Calculated properties

Formula  System  Theory  Indium–carboxyl oxygen bond length [Å]  Bond length from In to the ligand's alcohol OH [Å]  r(In-OH) [Å]  Shortest In–Ow bond distance [Å]  Longest In–O(aqua) distance [Å]
[In(C4H4O6)(OH)(H2O)2]⁰(aq)  distorted octahedral, singlet, ligand bound by 1 alcohol OH and 2 carboxyl O, protonated at alcohol O and coordinated alcohol O; ligand, in any protonation state: L-tartrate  B3LYP-D4/C-PCM with no outer waters  2.184  2.292  2.046  2.253  2.258